1. tetragonal ordered ZnSi0.5Ge0.5As2 [I-4]: PET-OMAD-S+D3(BJ) (machine-learned potential) vt (polycrystal) 2.797 km s⁻¹, Debye temperature ΘD from the average sound velocity 334.7 K
2. cubic ordered LiBr0.75Cl0.25 [Pm-3m]: LDA vt (polycrystal) 2.553 km s⁻¹, Debye temperature ΘD from the average sound velocity 321.1 K
3. orthorhombic Pd2SeO [Fmmm]: MACE-MPA-0 (machine-learned potential) vt (polycrystal) 1.562 km s⁻¹, Debye temperature ΘD from the average sound velocity 205.8 K
4. SrCa5SnGeO2 [Amm2]: SevenNet-0 (machine-learned potential) vt (polycrystal) 2.853 km s⁻¹, Debye temperature ΘD from the average sound velocity 332.6 K
5. Zn3CdSSeTe2 [Pmm2]: MACE-MPA-0 (machine-learned potential) vt (polycrystal) 1.968 km s⁻¹, Debye temperature ΘD from the average sound velocity 217.8 K
6. cubic ordered Ca3Si0.5Ge0.5N [Fm-3m]: PBEsol vt (polycrystal) 3.800 km s⁻¹, Debye temperature ΘD from the average sound velocity 450.9 K
7. cubic ordered Tl3Ta0.5Nb0.5Se4 [P-43m]: MACE-MPA-0 (machine-learned potential) vt (polycrystal) 1.006 km s⁻¹, Debye temperature ΘD from the average sound velocity 107.1 K
8. Hf2SnSiO8 [I-4m2]: MACE-MPA-0 (machine-learned potential) vt (polycrystal) 2.717 km s⁻¹, Debye temperature ΘD from the average sound velocity 395.8 K
9. rhombohedral AlInO3 [R3c]: SevenNet-l3i5+D3(BJ) (machine-learned potential) vt (polycrystal) 3.993 km s⁻¹, Debye temperature ΘD from the average sound velocity 606.9 K
10. monoclinic ordered CaBr1.5Cl0.5 [Pm]: PBEsol vt (polycrystal) 1.834 km s⁻¹, Debye temperature ΘD from the average sound velocity 194.3 K
11. monoclinic Tl3AsSe2S [Cm]: PET-OMAD-S (machine-learned potential) vt (polycrystal) 0.918 km s⁻¹, Debye temperature ΘD from the average sound velocity 102.7 K
12. hexagonal Hf3Ti2MoN6 [P-62m]: PET-MAD-S 1.6 (machine-learned potential) vt (polycrystal) 4.258 km s⁻¹, Debye temperature ΘD from the average sound velocity 638.6 K
13. Li4Ga4Al2SnGe [Cm]: PET-OMat-S (machine-learned potential) vt (polycrystal) 2.147 km s⁻¹, Debye temperature ΘD from the average sound velocity 268.9 K
14. orthorhombic GeSc2SeS3 [Imm2]: PET-OMAD-S (machine-learned potential) vt (polycrystal) 3.179 km s⁻¹, Debye temperature ΘD from the average sound velocity 383.1 K
15. Na4BaSrCd2Sb4 [Pm]: PBEsol vt (polycrystal) 1.745 km s⁻¹, Debye temperature ΘD from the average sound velocity 187.5 K
16. monoclinic ordered CdS0.5Te0.25Se0.25 [Pm]: PET-OMAD-S (machine-learned potential) vt (polycrystal) 1.716 km s⁻¹, Debye temperature ΘD from the average sound velocity 190.2 K